bixbyite yttrium oxide, Hf_Y-Al_Y complex, charge -1, C1 symmetry, local vibrational mode: the highest of 2 found about its light atoms, mainly a stretch of O-Al by r²SCAN → squared amplitude of the normalised mass-weighted eigenvector on one O atom at a distance of 1.76 Å from the defect Al 0.61, fraction of the mode's kinetic energy localized on the defect's Al atom 0.27, squared amplitude of the normalised mass-weighted eigenvector on one O atom at a distance of 1.78 Å from the defect Al 0.02, angle between ⟨100⟩ and the displacement of the defect Al atom 26 °
gallium nitride, Mn_Ga-Li_Ga complex, charge -2, Cs symmetry, local vibrational mode: the 4th highest of 8, mostly of atoms other than the defect's Li, in a phonon gap by r²SCAN → squared amplitude of the normalised mass-weighted eigenvector on one N atom at a distance of 2.03 Å from the defect Li 0.39, KE(N)/KE(mode) for N at 2.01 Å from defect Li (higher ratio of 2 such atoms) 0.16, fractional contribution to the mode's kinetic energy from the smaller contributor of 2 nitrogen atoms 2.01 Å from the defect's lithium 0.13, fraction of the mode's kinetic energy localized on the defect's Li atom 0.07